electron-impact fragmentation of MoH2Cl2 gas into the cation MoHCl2⁺ and the atomic anion H⁻ by PBE0-D3(BJ)//ωB97X-D3(BJ) (remark: not checked against measurements) → thermochemical threshold energy at 0 K 10.59 eV